DFT results

Crystal; Space group; Case; Functional; Remark; Result
gas-phase DI channel e⁻ + InOF → 2e⁻ + InF⁺ + O; -; -; B2GP-PLYP-D3(BJ)//ωB97X-D3(BJ); not checked against measurements; thermodynamic threshold energy at 0 K 12.04 eV
TiN; Fm-3m, No. 225; vacancy-assisted Co migration, occupying the N lattice site, associated with a missing N atom; DFT-r2SCAN; "not checked against measurements; activation energies built on it missed their lab check"; "3D migration barrier 2.67 eV; energy of the highest solute–vacancy exchange transition state above the lowest-energy solute–vacancy pair 1.00 eV"
Te-doped GaN (P63mc, 2.78% of N sites substituted, 1.2×10²¹ cm⁻³); -; neutral dopants arranged periodically, fixed undoped r2SCAN cell, without spin-orbit interaction; TASK on r2SCAN geometries; not checked against measurements; electron–dopant scattering potential (rms matrix element × cell volume) for states 0.61 Å⁻¹ apart and 1.21 eV from the band edge 120 eV Å³
Al2Mg; I4_1/amd, No. 141; monocrystalline with (101) top facet, current flow along [010], zero surface specularity; r2SCAN + a Boltzmann size-effect model; "not checked against measurements; its bulk resistivity comes from a calculation that missed its lab check"; "resistivity at 295 K for a film thickness of 5 nm 11.3 μΩ cm; resistivity at 295 K for a film thickness of 10 nm 8.48 μΩ cm; resistivity at 295 K for a film thickness of 20 nm 6.93 μΩ cm"
shorted FeCAP made of (111)-oriented Pca21 Hf0.5Zr0.5O2 and Ru(0001) electrodes; -; 6 cation planes thick, ordered alloy, hcp Ru strained to fit the film, abrupt single-domain model, polarization counted from cubic fluorite, with 1/2 O removed and 1/2 N added for each outermost cation at its top interface, polarized toward the top interface; r2SCAN+rVV10; not checked against measurements; Δ(E_CBM − EF) at the top interface relative to the stoichiometric termination -0.40 eV
dissociative electron attachment to gas-phase AlCl(SH) yielding Al(SH)⁻ + Cl; -; -; ωB97M-V//ωB97X-D3(BJ); not checked against measurements; thermodynamic threshold energy at 0 K 3.01 eV
V_O with 2 added H near the a-Al2O3/a-InGaZn4O7 interface; -; within non-crystalline InGaZn4O7, 6.4 Å from interface no. 1; HISS; "one site in one model; a metastable level in HSE06; the same calculation in HSE06 missed its lab check"; thermodynamic transition level ε(+1/0) relative to the valence band maximum of amorphous InGaZn4O7 2.33 eV
clean monoclinic HfO2(-111) surface; -; C atom (bonded to 2 H, C and Al, and to Hf of the surface) of intact adsorbed AlEt3, adsorbate coverage of 0.76 per nm²; r2SCAN ΔSCF on r2SCAN+rVV10 geometries; not checked against measurements; "ΔEB(C 1s) with C bonded to 2 H, C and Al in gas-phase AlEt3 as zero -0.61 eV; initial-state part of the C 1s shift (relative to C bonded to 2 H, C and Al in gaseous AlEt3) 0.73 eV; final-state (screening) part of the C 1s shift (relative to C bonded to 2 H, C and Al in gaseous AlEt3) -1.34 eV"